Simulation summary

[HSE06 hybrid DFT] wurtzite MgS, wurtzite starting geometry: computed band gap = 4.54 eV
[DFT (PBEsol)] La₂InAl₂Sb (Imm2) (remark: without LO-TO splitting): highest phonon wavenumber at q = 0 (without LO–TO splitting) = 351 1/cm
[DFT (PBE)] W₃S₅Se, two-dimensional (2D) nanosheet, +2.25% uniaxial strain along the shortest lattice vector: orientationally averaged effective hole mass (harmonic average) = 2.065 m_0
[r2SCAN meta-GGA] Hf₂ZrGeO₈ (Amm2): computed band gap = 3.22 eV